tetragonal YPt$_{3}$P (No. 99) by PET-MAD-S 1.6 (machine-learned potential) (remark: without LO-TO splitting) => highest zone-center phonon 431 cm-1
cubic Ni$_{3}$In (No. 221), ε_[110] = +1%, uniaxial by DFT (PBEsol) => volume 13 Å³/atom
CdBe5S4Te2 (P3m1) by DFT (PBEsol) => bulk modulus 72 GPa
tetragonal Ta$_{2}$TiC$_{3}$ (No. 129) by DFT (r2SCAN) => computed band gap 0.0 eV
monoclinic Mo$_{2}$H (No. 12) by DFT (r2SCAN) => mean distance from the Mo site to its first shell of neighbours 2.016 Å
monoclinic La$_{4}$NAsSb$_{2}$ (No. 10) by DFT (LDA) => computed band gap 0.0 eV
monoclinic TaVGa$_{2}$ (No. 6) by hybrid DFT (HSE06) (remark: doubtful: the cell and its end members may not have kept one structure) => energy of mixing from TaGa and VGa in the Cmcm structure 108.7 meV/atom
monoclinic Mg$_{2}$Se$_{3}$S (No. 6) by PET-MAD-S 1.6 (machine-learned potential) (remark: doubtful: the cell is unstable against strain in DFT) => shear modulus (Hill average) 14.40 GPa, Young's modulus (Hill average) 39.71 GPa, Poisson's ratio (Hill average) 0.379, longitudinal speed of sound in a polycrystal 4.441 km/s, transverse speed of sound in a polycrystal 1.964 km/s, elastic Debye temperature 230.3 K